## Al<sub>3</sub>VO<sub>6</sub> (R3, rhombohedral)
r2SCAN+U results
calculated minimum direct energy gap: 1.80 eV

## NiAl<sub>2</sub>S<sub>3</sub> (Cmc2<sub>1</sub>, orthorhombic)
HSE results
calculated minimum direct energy gap: 1.68 eV

## KZr<sub>2</sub>TaON<sub>3</sub> (R3m, rhombohedral)
GGA-PBEsol results
incompressibility: 173 GPa

## CdAl<sub>4</sub>As<sub>2</sub>S<sub>4</sub> (C222, orthorhombic)
r2SCAN+rVV10 results
magnetization M: 0.0 Bohr magnetons per atom

## Zn4Ti3O10 (C2/c)
HSE results
magnetization M: 0.0 Bohr magnetons per atom

## BaCrO<sub>3</sub> (Pnma, orthorhombic)
r²SCAN results
G: 32 GPa
Young modulus: 84 GPa

## TaOsIr<sub>2</sub> (P4/mmm, tetragonal)
r²SCAN results
average energy of a set of vacancies: 3.37 eV

## Pd<sub>3</sub>S (Cmcm, orthorhombic)
r²SCAN results
enthalpy of formation: -0.3 eV atom⁻¹